DFT results

MnIr2Co [P4/mmm, tetragonal] | r²SCAN (remark: doubtful) | DOS within ~0.4 eV of EF: 0.767 states/eV per atom | spin polarization around the Fermi energy: 40.91 % | largest local magnetic moment (spin contribution): 3.510 μ_B
Ge2Si3C2 [Cm, monoclinic], neutral C vacancy defect (site 2 of 4), cell size N_atoms = 42 | GFN1-xTB (tight binding) | DOS within ~0.4 eV of EF: 0.137 states/eV per atom
Sr3Mg2Au4Ga2 [P-3m1, trigonal], neutral Sr vacancy defect (next to 6 Au, 3 Ga and 3 Mg), cell size N_atoms = 44 | r2SCAN+SOC | DOS within ~0.4 eV of EF: 0.464 states/eV per atom
PtPdF5 [C2/c, monoclinic], Ag-on-Pt substitution, 1/4 substitution | r²SCAN | DOS within ~0.4 eV of EF: 0.304 states/eV per atom
ScPt9Sn2 [P4/mmm, tetragonal], Bi-on-Sn substitution, 1/4 substitution | mBEEF | DOS within ~0.4 eV of EF: 0.413 states/eV per atom
Au [Fm-3m] | r2SCAN+SOC | DOS within ~0.4 eV of EF: 0.282 states/eV per atom
MgSc2In [Pmmm, orthorhombic], neutral Mg self-interstitial, cell size N_atoms = 32 | TM | DOS within ~0.4 eV of EF: 0.869 states/eV per atom
Re3As7 [Im-3m, cubic], Sb-on-As substitution (next to 1 As and 3 Re), 1/28 substitution | revTPSS | DOS within ~0.4 eV of EF: 0.475 states/eV per atom
YRh6Si4 [P-6m2, hexagonal] | HSE06 | DOS within ~0.4 eV of EF: 0.266 states/eV per atom
Mg2CrRh5B2 [P4/mbm], C substituting for B, 1 in 8 | r²SCAN (remark: not the ground state) | DOS within ~0.4 eV of EF: 0.457 states/eV per atom | spin polarization around the Fermi energy: 39.81 % | M_tot per cell: 10.56 μ_B | largest local magnetic moment (spin contribution): 2.854 μ_B
Cu3Au-type Sc3In | LDA | DOS within ~0.4 eV of EF: 1.417 states/eV per atom
Y2ZnAl [Fm-3m], Ag substituting for Zn, 1 in 8 | r2SCAN+D3(BJ)-ATM | DOS within ~0.4 eV of EF: 0.578 states/eV per atom